pristine monoclinic ZrO2(-111), surface O atom (bonded to 2 Zr, and to Si of the adsorbate; 0.1 Å above the adsorbate-free surface's top heavy atom) beside reacted SiBr4 (split into Br3Si (on O and Zr) and Br (on Zr)), coverage 0.75 per nm²
functional: r²SCAN+rVV10
remark: other products may be lower
shortest bond length O-Zr: 2.23 Å
longest bond length O-Zr: 2.29 Å
bond length O-Si (to the adsorbate): 1.59 Å